Computed values

r2SCAN predicts that a nickel-on-aluminum substitution in FeSi-type AlPd (1 of 16 replaced) has a substitution energy of 2.2 eV.
BEEF-vdW predicts that monoclinic Rh3Ir3Sc2B4 (P2/m) has a density of electronic states g(E) within roughly 0.4 eV on either side of the Fermi level of 0.438 states/eV per atom.
r2SCAN+rVV10 gives a potassium-on-tantalum substitution in trigonal tantalum disilicide (TaSi2) (P3212) (1 of 9 replaced) a density of electronic states g(E) within roughly 0.4 eV on either side of the Fermi level of 0.273 states/eV per atom.
HSE06 predicts that the (100) tetragonal ScY4Sb5 surface (I4/m) (14.4 Å thin film) has a calculated electronic band gap of 0.0 eV.
r2SCAN gives Ti3MoRh2 (P4/mmm) a calculated electronic band gap of 0.0 eV.
rev-vdW-DF2 predicts that a lead-on-tin substitution in trigonal SnHfTe4 (P3m1) (1 of 4 replaced) has a density of electronic states g(E) within roughly 0.4 eV on either side of the Fermi level of 0.480 states/eV per atom.
OFR2 gives a neutral vacant magnesium site (site 4 of 4) in tetragonal ordered Mg0.875Zn0.125O (P4/mmm) (supercell of 32 atoms) a net spin magnetic moment per cell of 1.998 μB and a largest local magnetic moment (spin contribution) of 0.173 μB.
EAM (force field) gives the (110) tetragonal PtTa surface (P4/nmm) (9.4 Å thin film) a surface energy σ of 2.0 J m-2.
HSE06 gives neutral antimony on the indium site (site 3 of 3) in orthorhombic ordered In0.6Al0.4As0.2Sb0.8 (Imm2) (supercell of 30 atoms) (remark: doubtful) a calculated maximum gap around the Fermi energy of 0.262 eV.
MACE-MPA-0 (machine-learned potential) predicts that Co substituting for Ru in Ru2PtGa3 (P4/mmm) (1 in 8) has a substitution energy of 0.2 eV.
PBEsol gives tetragonal Al2NiIr2Ru3 (P4/mmm) a formation energy from the elements of -0.3 eV/atom.
r2SCAN predicts that rhombohedral Zn3NiSc2 (R-3m) has a length of lattice vector a of 5.101 Å and a unit cell dimension c of 12.55 Å.
MS-B86bl gives the (110) tetragonal Zr2HfCN2 surface (I4/mmm) (4.6 Å thin film) (remark: doubtful: it includes the strain energy of another functional's geometry) a surface energy σ of 1.6 J m-2.
rVV10 predicts that Cu substituting for Ta (site 2 of 2) in 4Hb-TaSe2 (P63/mmc) (1 in 12) has a substitution energy of 3.1 eV.
r2SCAN predicts that Pd7Cu4Ga (P-3m1) has a volume per atom of 14 Å³ per atom.
r2SCAN+SOC gives a bismuth-on-tin substitution in rhombohedral Sn2AgSb (R-3m) (1 of 14 replaced) (remark: doubtful: it includes the strain energy of another functional's geometry) a substitution energy of 0.0 eV.